compound & space group & system & theory & remark & result \\
\hline
Ta4Mo3 & R-3m & neutral Mo-on-Ta antisite (site 2 of 2), 28-atom cell & DFT (r2SCAN) & - & mean density of states in a window of roughly ±0.4 eV centred on E$_F$ 0.715 states/eV per atom \\
Ga$_4$AlPSb$_4$ & No. 44 & - & r2SCAN+SOC & - & calculated minimum direct band gap 0.290 eV \\
orthorhombic WTiMo2S8 & Imm2, #44 & neutral antisite S on the Mo sublattice (S_Mo), supercell size: 24 atoms, reference: pure elements & vdW-DF2 & doubtful: it includes the strain energy of another functional's geometry & ΔE$_f$ 6.04 eV \\
Al$_8$NP$_7$ & No. 115 & neutral nitrogen vacancy defect, 64-atom simulation cell & hybrid DFT (HSE06) & doubtful & total magnetic moment per cell 0.250 μB; largest on-site spin moment 0.008 μB \\
hafnium diantimonide (HfSb$_2$) & No. 140 & - & DFT-PBEsol & without LO-TO splitting & maximum zone-center phonon frequency (no LO-TO splitting) 204 1/cm \\
LaYPS & No. 160 & - & rev-vdW-DF2 & - & mean density of states in a window of roughly ±0.4 eV centred on E$_F$ 0.340 states/eV per atom \\
W$_2$Fe$_3$Si & No. 194 & (10-10) face, 8.1 Å thin film & DFT-PBEsol & - & mean NN distance 2.406 Å; vertical distance between the film's topmost and bottommost nuclei 6.990 Å; minimum distance between any two atoms 2.198 Å \\
La2NiGa6 & Fm-3m & (311) surface, 10.6 Å film & DFT (LDA) & doubtful: it includes the strain energy of another functional's geometry & surface energy γ 1.20 J/m² \\